Simulation summary

the reaction H2* + F* → HF* + H* on Si-terminated HfSi(210) (axes b < c < a) was studied in rev-vdW-DF2 (remark: this method missed its lab check), where its activation energy relative to the separately adsorbed reactants equals 1.62 eV. Within r²SCAN, MgZnO2 (Pmc21) with 12.5% of the Mg sites occupied by Sb (2.6×10²¹ cm⁻³) (ordered alloy, periodic neutral dopants, undoped r2SCAN lattice, site symmetry m, no SOC) (remark: not checked against measurements; the host is distorted throughout the cell; another form is close in energy, and other methods may prefer it) is found to have a calculated eigenvalue gap between occupied and empty bands of the doped system on the k-mesh used of 0.379 eV.